PBE0-D3(BJ)//ωB97X-D3(BJ) gives the reactant complex of the gas-phase abstraction In(CH3)3 + NH2 → In(CH2)(CH3)2 + NH3 (doublet) (remark: not checked against measurements) an enthalpy relative to the separated reactants at 298 K of -70.0 kJ mol⁻¹.